r²SCAN+rVV10//rev-vdW-DF2 run on Mo(111) with an adlayer of N atoms, simulation cell of 1.2 nm² in the surface plane (remark: the surface itself rearranges; at best metastable in rev-vdW-DF2) finished: E_f per adsorbate at 18.3 nm⁻² (average, referenced to N2(g)) = -0.96 eV
rev-vdW-DF2 run on surface reaction C2H2* → CHC* + H* on the Si-terminated MnP-type RhSi(011) surface (axes b < a < c) finished: d(C–H) at the transition state for the bond being cleaved = 1.60 angstrom, ν_imag of the transition state (magnitude, slab frozen) = 778 cm⁻¹, Q_ads^TS (Bader, net) = -1.60 e, ZPE correction to the forward barrier = -0.15 eV
ωB97M-V//PBE0-D3(BJ) run on the gas-phase reaction ZnH(SiMe3) → Zn + SiHMe3 (remark: not checked against measurements) finished: ΔH(298 K) of reaction = -21.7 kJ mol⁻¹, free energy change ΔG for the reaction at 298 K, 1 bar = -53 kJ mol⁻¹, free energy change ΔG for the reaction at 500 K, 1 bar = -75 kJ mol⁻¹, free energy change ΔG for the reaction at 700 K, 1 bar = -96 kJ mol⁻¹
r²SCAN+rVV10 run on BCl3 adsorbed on the hydroxylated monoclinic HfO2 (001) surface (7.6 bridging OH/nm²), molecular adsorption, coverage 0.95 nm⁻² finished: d_min(Cl_ads-Hf_surf) = 2.73 angstrom, d_min(B_ads-O_surf) = 1.41 angstrom, d_min(H···Cl) for O-H···Cl hydrogen bonds donated by the surface = 2.05 angstrom, largest change in B-Cl bond length on adsorption = 0.226 angstrom
r²SCAN+rVV10 run on a 5-atom Cu cluster on TiN(111), with a full layer of O in the places of the next N, and H on one O in three, lowest heaped or upright form (remark: an idealized termination) finished: minimum Cu–Cu distance within the cluster = 2.27 angstrom, nearest-neighbor distance to a surface O atom = 1.87 angstrom, total Bader charge of the cluster = 0.69 e, Σm_Hirshfeld over the cluster atoms (spin only) = 0.0 μB, binding energy of the cluster to the surface, relative to the free cluster in the same frozen geometry (positive if bound) = 3.64 eV
r²SCAN+rVV10 run on Y-substituted SrTiO3 perovskite (2 Y replacing Sr, 1 Sr vacancy, 4-f.u. cell), unstressed, most stable arrangement identified, Pm space group (remark: not checked against measurements) finished: fraction of O character at the top of the valence band = 0.94, normalized projection of the CBM onto Ti atoms = 0.92, normalized projection of the CBM onto O atoms = 0.05
HSE06 (partly with r²SCAN force constants) + T-matrix and Boltzmann transport run on 3C-silicon carbide in F-43m, La_C, BTE-RTA, T = 300 K, off-centre La with q = +3, n_def = 1 × 10^20 cm^-3, phonon–electron scattering omitted (remark: the same calculation in r2SCAN missed its lab check on dopants that give free carriers; the defect's scattering is probably a little low; may not be converged in the phonon mesh; from a small supercell, whose images affect the defect strongly) finished: cut-off frequency below which phonon modes account for 50% of the lattice heat conduction = 1.9 THz, phonon MFP Λ at κ_cum/κL = 50% = 1500 nm
r²SCAN run on amorphous GaZnO_x (Ga/Zn = 1/1), O atom (bonded to 2 Ga and 1 Zn; 2.25 Å from the defect) at an O vacancy (charge +2; the missing O was bonded to 2 Ga and 2 Zn; nearest metals Ga at 1.8 Å, Ga at 2.4 Å, Zn at 2.5 Å, Zn at 2.8 Å and Zn at 2.8 Å) (remark: not checked against measurements; a learned potential made the glass; includes a lasting rearrangement of the glass; without the cell's charged background, about 0.2 eV higher per unit of positive charge; with the core hole its sign may differ) finished: initial-state O 1s binding energy relative to the average for oxygen in the defect-free film = 0.36 eV, O 1s binding energy shift without final-state effects, relative to the same atom in the absence of the defect = 0.35 eV
r²SCAN-D4//ωB97X-D3(BJ) run on gaseous Nb(NMe2)2, name: bis(dimethylamido)niobium (remark: the doublet is spin-contaminated, so the true gap may differ much) finished: Eel(doublet) − Eel(quartet) = 0.30 eV
scalar-relativistic r²SCAN run on Ca–Cs pair (neutral atoms, isolated), lowest-energy spin-unrestricted solution found finished: expectation value of the S² operator with the atoms 3.25 Å apart = 0.93, expectation value of the S² operator with the atoms 3.5 Å apart = 0.94, expectation value of the S² operator with the atoms 3.75 Å apart = 0.80, expectation value of the S² operator with the atoms 4 Å apart = 0.80
r²SCAN run on Σ33 (714)[11-2] symmetric tilt grain boundary in diamond-cubic Si (remark: not checked against measurements; may depend on the cell's size) finished: work of separation from the relaxed surface energies of the pristine crystal = 2.69 J m-2
HSE06 run on monoclinic zirconium oxide in P21/c, N_O, charge +2, spin 1/2, on the O site with 3 Zr at a mean 2.09 Å, about C1 symmetry, nucleus: Zr with 6 O at 2.06 to 2.27 Å and 1 N at 2.26 Å, 2.26 Å from the atom with the most spin (remark: the isotropic part is numerically unsure by about 3 MHz; the isotropic part lacks core polarization) finished: isotropic hyperfine parameter a for zirconium-91 = 9.01 MHz